When interstitial W in amorphous HfO2 (in charge state +5, mean value across supercells) is calculated with HSE06 on r²SCAN geometries (remark: not checked against measurements; a learned potential made the glass; a saddle is unconfirmed; a lower path may be missing), the migration barrier over 10 Å from the lowest-energy site is 6.93 eV.
When interstitial K in amorphous Sc2O3 (in charge state +1, mean value across supercells) is calculated with r2SCAN meta-GGA (remark: not checked against measurements; a learned potential made the glass; a lower path may be missing), the migration barrier over 10 Å from the lowest-energy site is 3.45 eV.
We ran DD-PBE0 on r²SCAN geometries on interstitial In in amorphous HfO2 (in charge state +3, mean value across supercells) (remark: not checked against measurements; a learned potential made the glass; a lower path may be missing) and found that its migration barrier over 10 Å from the lowest-energy site is 3.76 eV.
We ran PBEsol on r²SCAN geometries on interstitial W in amorphous Si3N4 (in charge state 0, mean value across supercells) (remark: not checked against measurements; a learned potential made the glass; the guest binds to a flaw of the glass in some cells; a saddle is unconfirmed; a lower path may be missing; the glass settles at the lowest site, which raises the barrier) and found that its migration barrier over 10 Å from the lowest-energy site is 4.83 eV.
When an added Sr atom in a-Si:H (H content 10 at.%) (in charge state +2, mean value across supercells) is calculated with r2SCAN meta-GGA (remark: not checked against measurements; a learned potential made the glass; a lower path may be missing; a saddle is unconfirmed), the migration barrier over 10 Å from the lowest-energy site is 3.26 eV.
We ran HSE06 on r²SCAN geometries on an extra Fe atom in fluorosilicate glass (SiOF) with 7% F (charge +1, mean over cells) (remark: not checked against measurements; the glass is a bond-switching model) and found that its migration barrier over 10 Å from the lowest-energy site is 0.55 eV.
We ran r2SCAN meta-GGA on interstitial Mo in amorphous TiSi2O6 (in charge state +2, mean value across supercells) (remark: not checked against measurements; a learned potential made the glass) and found that its migration barrier over 10 Å from the lowest-energy site is 2.42 eV.
We ran PBEsol on r²SCAN geometries on Rh_i in a-C:H with 36 at.% H (in charge state 0, mean value across supercells) (remark: not checked against measurements; the glass is a bond-switching model) and found that its migration barrier over 10 Å from the lowest-energy site is 2.73 eV.
When an extra Co atom in amorphous Y2Si2O7 (charge +2, mean over cells) is calculated with r2SCAN meta-GGA (remark: not checked against measurements; a learned potential made the glass; a lower path may be missing), the migration barrier over 10 Å from the lowest-energy site is 2.46 eV.
We ran DD-PBE0 on r²SCAN geometries on an isolated Ni atom dissolved in compacted a-SiO2 (in charge state +1, mean value across supercells) (remark: not checked against measurements; the glass is a bond-switching model) and found that its migration barrier over 10 Å from the lowest-energy site is 0.60 eV.
When interstitial Mo in amorphous TeO2 (in charge state 0, mean value across supercells) is calculated with DD-PBE0 on r²SCAN geometries (remark: not checked against measurements; a learned potential made the glass; a saddle is unconfirmed; a lower path may be missing), the migration barrier over 10 Å from the lowest-energy site is 4.87 eV.
We ran DD-PBE0 on r²SCAN geometries on interstitial Ag in amorphous Ga2O3 (in charge state +1, mean value across supercells) (remark: not checked against measurements; a learned potential made the glass; a lower path may be missing) and found that its migration barrier over 10 Å from the lowest-energy site is 3.06 eV.